Calculated properties

HfSiO4 on Si(001), O atom (bonded to 1 Si at 1.67 Å and 2 Hf at 2.11 to 2.30 Å; 5.2 Å from the defect's centre; 3.2 Å into the amorphous HfSiO4 from the interface) at an O vacancy (charge +2; 2.8 Å into the amorphous HfSiO4 from the interface) in a stack
functional: HSE06
remark: one small model of the interface
intrinsic-atomic-orbital (IAO) charge of O (ground state): -0.87 e

non-crystalline Al2O3 layer over a non-crystalline SiO2 underlayer, O atom (bonded to 3 Al at 1.75 to 1.82 Å; 3.5 Å from the defect's centre; 3.4 Å into the amorphous Al2O3 from the interface) at an O vacancy with added 2 H (charge +2; 0.4 Å into the amorphous Al2O3 from the interface) in a stack
functional: HSE06
remark: one small model of the interface; includes a wider rearrangement of the stack
intrinsic-atomic-orbital (IAO) charge of O (ground state): -0.90 e

non-crystalline Al2O3 layer over a non-crystalline In3GaZn2O8 underlayer, O atom (bonded to 1 H at 0.99 Å, 1 Al at 1.75 Å and 1 In at 2.17 Å; bonded to the added H; 0.7 Å into the amorphous In3GaZn2O8 from the interface) at an O vacancy with added H (charge +3; 1.2 Å into the amorphous In3GaZn2O8 from the interface) in a stack
functional: HSE06
remark: one small model of the interface; includes a wider rearrangement of the stack; atoms move off their sites; the passivant doesn't stay bonded at the defect
intrinsic-atomic-orbital (IAO) charge of O (ground state): -0.78 e

non-crystalline HfO2 layer over a non-crystalline Al2O3 underlayer, O atom (bonded to 1 Al at 1.95 Å and 3 Hf at 2.15 to 2.25 Å; 4.5 Å from the defect's centre; 1.2 Å into the amorphous HfO2 from the interface) at interstitial H (charge -1; 3.5 Å into the amorphous HfO2 from the interface) in a stack
functional: HSE06
remark: one small model of the interface; includes a wider rearrangement of the stack
intrinsic-atomic-orbital (IAO) charge of O (ground state): -0.82 e